Calculations on a (111)-oriented slab of LiZn intermetallic (~14 Å thick) with PBEsol yield a density of electronic states g(E) within roughly 0.2 eV on either side of the Fermi level of 0.341 states/eV per atom.
Calculations on the (11-20) facet of CdPb intermetallic (space group P-6m2, #187) (8.5 Å thick film) with PBE (remark: doubtful) yield a density of electronic states g(E) within roughly 0.2 eV on either side of the Fermi level of 0.492 states/eV per atom.
With PBEsol, we obtain for Zr<sub>4</sub>CN (space group Cmmm, #65) a density of electronic states g(E) within roughly 0.2 eV on either side of the Fermi level of 0.633 states/eV per atom, a Voigt–Reuss–Hill shear modulus of 92.09 GPa and a polycrystalline Young's modulus (Hill) of 235.3 GPa.
With PBE, we obtain for the (001) facet of α-MoSi<sub>2</sub> (11.7 Å thick film) a density of electronic states g(E) within roughly 0.2 eV on either side of the Fermi level of 0.339 states/eV per atom.
With PBE, we obtain for CoAl intermetallic (space group R-3m, #166) a density of electronic states g(E) within roughly 0.2 eV on either side of the Fermi level of 0.873 states/eV per atom, a mean magnitude of the group velocity on the Fermi surface of 3.518 10⁵ m/s, a spin polarization P close to the Fermi level of -32.00 % and a largest single-site spin moment (m<sub>max</sub>) of 0.683 μ_B.
With RPBE, we obtain for B1 ScN a density of electronic states g(E) within roughly 0.2 eV on either side of the Fermi level of 0.019 states/eV per atom.
With LDA, we obtain for In2SbBi (space group P4mm) a density of electronic states g(E) within roughly 0.2 eV on either side of the Fermi level of 0.280 states/eV per atom and a mean magnitude of the group velocity on the Fermi surface of 6.486 10⁵ m/s.
With PBEsol, we obtain for TaSiC<sub>2</sub> (space group P6<sub>3</sub>mc, #186) a density of electronic states g(E) within roughly 0.2 eV on either side of the Fermi level of 0.364 states/eV per atom.
Calculations on the (11-20) facet of tantalum niobium carbide (TaNbC<sub>2</sub>) (space group R-3m, #166) (9.5 Å thick film) with PBE yield a density of electronic states g(E) within roughly 0.2 eV on either side of the Fermi level of 0.387 states/eV per atom.
With MS2, we obtain for the (110) surface of RuIrGaAl (space group P4mm) (4.2 Å film) a density of electronic states g(E) within roughly 0.2 eV on either side of the Fermi level of 1.023 states/eV per atom.
Calculations on the (100) facet of Ta<sub>2</sub>AsP (space group Imm2, #44) (10.1 Å thick film) with optB86b-vdW yield a density of electronic states g(E) within roughly 0.2 eV on either side of the Fermi level of 0.452 states/eV per atom.
With PBE, we obtain for the (100) surface of CoFe (space group Cmmm) (9.9 Å film) a density of electronic states g(E) within roughly 0.2 eV on either side of the Fermi level of 1.009 states/eV per atom, a spin polarization P close to the Fermi level of -69.57 % and a largest single-site spin moment (m<sub>max</sub>) of 2.943 μ_B.